1. Pca2_1 ZrO₂ (001) slab in vacuum (6 cation layers), bulk polarization along c, 1×2 supercell (53 Å²) containing 1 Be in place of Zr in the central layers and 1 O vacancy, with 2 OH⁻ bound to the positive termination and as many H⁺ to the negative: r²SCAN+rVV10 (remark: not checked against measurements) mean bond-vector displacement upon doping in cation plane 1, counted from the positive polarization face 0.02 Å, mean bond-vector displacement upon doping in cation plane 2, counted from the positive polarization face 0.04 Å, mean bond-vector displacement upon doping in cation plane 3, counted from the positive polarization face 0.18 Å, mean bond-vector displacement upon doping in cation plane 4, counted from the positive polarization face 0.56 Å, mean bond-vector displacement upon doping in cation plane 5, counted from the positive polarization face 0.55 Å, mean bond-vector displacement upon doping in cation plane 6, counted from the positive polarization face 0.49 Å
2. aqueous cleavage of the Si-Si bond of SiH-Si at a corner of a ten-atom cage cut from silicon and capped with H, as on a (111) face (a cluster model of silicon) by water (helped by H3PO4), 3 additional explicit H₂O, etchant at 1 mol L⁻¹, associative reaction path: LC-ωPBE-D3(BJ)/SMD//B3LYP-D4 (remark: this method missed its lab check) Gibbs energy of activation at 25 °C taken as the largest increase from the reactants or any preceding minimum 173.2 kJ mol⁻¹, log10 k (Eyring, per bond, k in s⁻¹, 25 °C, 1 M etchant) -17.5
3. a-Ga-Zn-O (cation ratio Ga:Zn = 2:1), O atom (bonded to 2 Ga and 1 Zn at 1.79 to 1.96 Å), undefected host, quenched structure no. 3: HSE06 on r²SCAN geometries (remark: such values missed their lab check; a learned potential made the glass; the sign means little, as η is near 1) ¹⁷O quadrupolar coupling constant C_Q 4.58 MHz
4. aqueous oxidation of the Si-Ge bond of Si(OH)2-Ge on an edge of a ten-atom cage cut from silicon and capped with H, as on a (100) face, with Si elsewhere (a cluster model of SiGe) by H2O2, reactants plus 3 explicit H2O, etchant conc. 1 M, multistep oxidative route: ωB97M-V/SMD//B3LYP-D4 (remark: this method missed its lab check) ΔE_el(separated reactants → product complex) -499.0 kJ mol⁻¹
5. bare Ru(0001), ordered monolayer of the alcohol C10H5F17O (R-OH → RO* + ½ H2, R = 1H,1H,2H,2H-perfluorodecyl), 3.17 molecules per nm², 2 per cell: rev-vdW-DF2 (remark: this kind of calculation missed its lab check; such changes were mostly too negative) work function difference (coated minus uncoated) 0.02 eV
6. hydroxylated wurtzite ZnO(0001) facet with bridging OH groups at a density of 5.6 per square nanometre, reaction O-H* + InCl3 → O-InCl2* + HCl (first ligand exchange), calculated in a cell of 1.08 square nanometers: transition-state theory on HSE06-D3(BJ)//r²SCAN+rVV10 (remark: r2SCAN+rVV10 missed its lab check on barriers; the polar slab has an unscreened field; the products lie above the transition state; the saddle may be that of another motion) log k (k in s⁻¹) for crossing the barrier from an intermediate, 100 °C -16.8, log k (k in s⁻¹) for crossing the barrier from an intermediate, 200 °C -10.0, log k (k in s⁻¹) for crossing the barrier from an intermediate, 300 °C -5.6, log k (k in s⁻¹) for crossing the barrier from an intermediate, 400 °C -2.5
7. alpha-Al2O3 (R-3c), Os on Al's site, charge 0, spin 1/2, about C3 symmetry, nucleus: Os with 6 O at 2.02 to 2.04 Å, part of the defect and with the most spin: DD-PBE0 on HSE06 geometries (remark: transition-metal guests' couplings missed their lab check; much of the isotropic part may be the PAW potential's error; the PAW potential made test molecules' isotropic parts too large; the orbital term is left out, and may be large; the isotropic part lacks core polarization) isotropic hyperfine interaction constant for the osmium-189 nucleus -381 MHz
8. intermediate in the aqueous cleavage of the Si-N bond of Si(SiH3)3-NHSiH3 (a cluster model of silicon-rich nitride) by HF, 3 further explicit waters, etchant at 1 mol/L, associative path; at this point: adduct: B3LYP-D4/C-PCM distance between the central Si and the leaving N 2.232 Å, new-bond length d(Si–F) 1.793 Å, ∠(new ligand–central atom–leaving group) 176 deg
9. missing O atom near the interface of amorphous HfO₂ with amorphous SiO₂, 0.3 Å into the amorphous SiO2 from interface 2, total charge +1, reaction: H in the O vacancy → the vacancy + H on a nearby anion: HSE06 + transition-state theory with a kT/h prefactor (remark: one path at one site in one model; not checked against measurements) log10 k_f (k_f in s⁻¹, ZPE-corrected) at 125 °C -15.8, log10 k_f (k_f in s⁻¹, ZPE-corrected) at 400 °C -3.8
10. nitrided SiO₂/Si(001), N atom (bonded to 3 Si at 1.73 to 1.75 Å; 2.7 Å from the defect's centre; 0.3 Å into the amorphous SiO2 from the interface) at a regular Si-Si bond with added O (charge 0; 1.1 Å into the Si from the interface) in a stack: r²SCAN ΔSCF on HSE06 geometries (remark: atoms' shifts narrowly missed their lab check; one small model of the interface) N 1s peak position in binding energy (zero at the Si VBM, one-point experimental calibration) 397.33 eV
11. gaseous Pt(OH)(hfac), name: (hexafluoroacetylacetonato)(hydroxo)platinum: ωB97M-V//ωB97X-D3(BJ) positive-ion energy change on relaxing from the neutral's geometry -0.50 eV, energy of the optimised anion relative to the vertically formed anion -0.57 eV
12. the reaction AlH(EtCp)* → AlH* + (EtCp)* on Al-terminated NiAl(100): optB88-vdW//rev-vdW-DF2 (remark: the same calculation in rev-vdW-DF2 missed its lab check; an adsorbate's ring lies on the surface, and has nearly left its metal; the barrier may be far too high, as the path may not begin at the reactant's lowest pose; no saddle, as the path falls straight to the products) E_max(proposed path) − E(adsorbed reactant) 0.61 eV
13. proton bound to O at the head-to-tail 90° domain wall on (011) in polar orthorhombic (Pca21) Hf0.5Zr0.5O2, a twin that exchanges b and c, by the operation (a,c,b), cations ordered in planes that alternate along a, charge +1, defect at (0.25, 0.75, 0.75) of the non-polar parent's cell, 3-fold O site, one defect per 75 Å² of wall: r²SCAN on r²SCAN+rVV10 geometries (remark: not checked against measurements; the periodic cell distorts the wall's potential step; the wall slides freely from some places; the wall is held partway through a step, so it depends on the defects' spacing; uncorrected for its images' field, which can attract the wall) domain-wall binding energy of the defect (positive = bound) 0.241 eV
14. reaction AlH(CH₃)₂* → AlH(CH₃)* + CH₃* on Al/Sc-terminated Al₃Sc(111) precovered with 4.3 N(CH₃)₂ per nm², 1.16 nm² of surface per periodic cell: harmonic transition-state theory on rev-vdW-DF2 (remark: this method missed its lab check on clean surfaces' barriers; the barrier may be far too high, as the path may not begin at the reactant's lowest pose; the surface itself rearranges) decadic logarithm of the forward rate coefficient in s⁻¹ at 200 °C -2.1, decadic logarithm of the forward rate coefficient in s⁻¹ at 300 °C 0.5, decadic logarithm of the forward rate coefficient in s⁻¹ at 400 °C 2.3, log10 of the reactive sticking probability at 300 °C, assuming no blocking by the layer -5.5
15. diffusion of W along a Σ9 (114)[11̄0] symmetrical tilt grain boundary in body-centred cubic Mo: r²SCAN (remark: this method missed its lab check) segregation energy from the energetically most favorable site in bulk molybdenum (negative if exothermic) 0.00 eV
16. amorphous phase of In-Ga-Zn-O with 1:2:1 cation stoichiometry, Zn atom (neighbours O at 1.85, 1.86 and 1.89 Å; nearest metal Ga at 2.99 Å; 2.54 Å from the defect) at an O vacancy (charge +2; the missing O was bonded to 2 In, 1 Ga and 1 Zn; nearest metals In at 2.3 Å, In at 2.5 Å, Ga at 2.5 Å, Zn at 2.5 Å and In at 3.3 Å): LAK on r²SCAN geometries (remark: such values missed their lab check; a learned potential made the glass) ⁶⁷Zn C_Q 61.5 MHz, asymmetry η_Q of the quadrupole coupling tensor 0.20